OH-terminated amorphous Ta2O5 (4.7 OH nm⁻²), reaction O-H* + MoF6 → O-MoF5* + HF, supercell area 1.27 nm², p_gas = 10 Pa
functional: transition-state theory on rev-vdW-DF2//r²SCAN+rVV10
remark: this method missed its lab check on sticking probabilities; a lower path may exist; a proton moves first, over the path's highest saddle; includes a surface proton's move; one patch of a glass that a learned potential made; other bonds change too; the slab has a lower form
log10 of the site-normalised net rate (s⁻¹) at 150 °C, parallel reactions not considered: 4.2
log10 of the site-normalised net rate (s⁻¹) at 250 °C, parallel reactions not considered: 4.1
log10 of the site-normalised net rate (s⁻¹) at 350 °C, parallel reactions not considered: 3.6
log10 of the site-normalised net rate (s⁻¹) at 450 °C, parallel reactions not considered: 3.0